Calculated properties

low-density a-InGaZnO4 model with ρ = 4.75 g·cm⁻³, O atom (bonded to 3 In and 1 Zn; 2.90 Å from the defect) at an O vacancy (charge 0; the missing O was bonded to 2 In and 1 Ga; nearest metals In at 1.5 Å, Ga at 1.9 Å, Zn at 3.0 Å, In at 3.1 Å and Ga at 3.4 Å) by r²SCAN (remark: not checked against measurements; a learned potential made the glass; includes a lasting rearrangement of the glass; with the core hole its sign may differ) → initial-state O 1s core-level shift (CLS) from the mean O binding energy in the defect-free film -0.13 eV, initial-state ΔBE(O 1s) vs. the same atom without the defect -0.18 eV
amorphous In-Ga-Zn oxide (In:Ga:Zn = 5:1:3), O atom (of a hydroxyl; neighbours Zn at 2.09 Å (which has 4 O), Zn at 2.10 Å (4 O), In at 2.21 Å (5 O); H at 0.983 Å; 0.98 Å from the defect) at an O vacancy holding two H (charge +2; as one H on metal and a hydroxyl; the missing O was bonded to 3 In and 1 Ga; nearest metals Ga at 1.8 Å, In at 2.3 Å, In at 2.3 Å, In at 2.3 Å and In at 3.5 Å) by r²SCAN (remark: not checked against measurements; a learned potential made the glass; without the cell's charged background, about 0.2 eV higher per unit of positive charge; with the core hole its sign may differ) → initial-state O 1s core-level shift (CLS) from the mean O binding energy in the defect-free film 0.95 eV, initial-state ΔBE(O 1s) vs. the same atom without the defect 1.14 eV
a-InGaZnO (In:Ga:Zn = 4:2:3), O atom (bonded to 1 In, 1 Ga and 2 Zn; 3.56 Å from the defect) at an O vacancy holding one H (charge +1; as H on metal; the missing O was bonded to 2 In and 2 Ga; nearest metals Ga at 1.8 Å, Ga at 2.1 Å, In at 2.5 Å, In at 2.5 Å and Zn at 3.2 Å) by r²SCAN (remark: not checked against measurements; a learned potential made the glass; without the cell's charged background, about 0.2 eV higher per unit of positive charge; with the core hole its sign may differ) → initial-state O 1s core-level shift (CLS) from the mean O binding energy in the defect-free film -0.05 eV, initial-state ΔBE(O 1s) vs. the same atom without the defect 0.09 eV
non-crystalline In2O3, O atom (of a hydroxyl; neighbours In at 2.24 Å (which has 5 O), In at 2.31 Å (6 O), In at 2.44 Å (5 O); H at 0.972 Å; 0.97 Å from the defect) at interstitial H (charge -1; as a hydroxyl; nearest metals In at 2.6 Å, In at 2.7 Å, In at 2.7 Å, In at 3.2 Å and In at 3.2 Å) by r²SCAN (remark: not checked against measurements; a learned potential made the glass; it may ionize in a larger cell; metals trap two of the electrons, and in HSE06 such forms are almost never as stable as charge +1; includes a lasting rearrangement of the glass; without the cell's charged background, about 0.2 eV higher per unit of positive charge; with the core hole its sign may differ) → initial-state O 1s core-level shift (CLS) from the mean O binding energy in the defect-free film 0.98 eV, initial-state ΔBE(O 1s) vs. the same atom without the defect 1.01 eV
amorphous ternary oxide containing gallium and zinc in a mole ratio of 2 to 1, O atom (bonded to 3 Ga; 3.10 Å from the defect) at an O vacancy holding one H (charge -1; as H on metal; the missing O was bonded to 3 Ga; nearest metals Ga at 1.4 Å, Ga at 1.6 Å, Ga at 2.2 Å, Ga at 3.4 Å and Zn at 3.4 Å) by r²SCAN (remark: not checked against measurements; a learned potential made the glass; metals trap two of the electrons, and in HSE06 such forms are almost never as stable as charge +1; without the cell's charged background, about 0.2 eV higher per unit of positive charge; with the core hole its sign may differ) → initial-state O 1s core-level shift (CLS) from the mean O binding energy in the defect-free film 0.18 eV, initial-state ΔBE(O 1s) vs. the same atom without the defect -0.39 eV
a-InGaZnO (In:Ga:Zn = 1:1:4), O atom (of a hydroxyl; neighbours Zn at 2.01 Å (which has 5 O), Zn at 2.05 Å (4 O), Zn at 2.12 Å (5 O); H at 0.976 Å; 0.98 Å from the defect) at an O vacancy holding two H (charge +2; as one H on metal and a hydroxyl; the missing O was bonded to 4 Zn; nearest metals Zn at 2.0 Å, Zn at 2.3 Å, Zn at 2.3 Å, Zn at 2.3 Å and Zn at 3.5 Å) by r²SCAN (remark: not checked against measurements; a learned potential made the glass; without the cell's charged background, about 0.2 eV higher per unit of positive charge; with the core hole its sign may differ) → initial-state O 1s core-level shift (CLS) from the mean O binding energy in the defect-free film 0.97 eV, initial-state ΔBE(O 1s) vs. the same atom without the defect 1.31 eV
amorphous ternary oxide containing indium and gallium in a mole ratio of 2 to 1, O atom (bonded to 2 In and 1 Ga; 3.54 Å from the defect) at an O vacancy (charge 0; the missing O was bonded to 1 In and 2 Ga; nearest metals Ga at 2.0 Å, In at 2.1 Å, Ga at 2.3 Å, In at 2.4 Å and In at 3.2 Å) by r²SCAN (remark: not checked against measurements; a learned potential made the glass; with the core hole its sign may differ) → initial-state O 1s core-level shift (CLS) from the mean O binding energy in the defect-free film -0.11 eV, initial-state ΔBE(O 1s) vs. the same atom without the defect -0.18 eV
amorphous ternary oxide containing indium and zinc in a mole ratio of 1 to 3, O atom (bonded to 1 In and 2 Zn; to 1 In and 3 Zn without the defect; 3.54 Å from the defect) at interstitial H (charge -1; as a hydroxyl; nearest metals Zn at 2.4 Å, Zn at 2.5 Å, Zn at 2.6 Å, Zn at 2.6 Å and Zn at 2.7 Å) by r²SCAN (remark: not checked against measurements; a learned potential made the glass; it may ionize in a larger cell; metals trap two of the electrons, and in HSE06 such forms are almost never as stable as charge +1; without the cell's charged background, about 0.2 eV higher per unit of positive charge; with the core hole its sign may differ) → initial-state O 1s core-level shift (CLS) from the mean O binding energy in the defect-free film -0.06 eV, initial-state ΔBE(O 1s) vs. the same atom without the defect -0.32 eV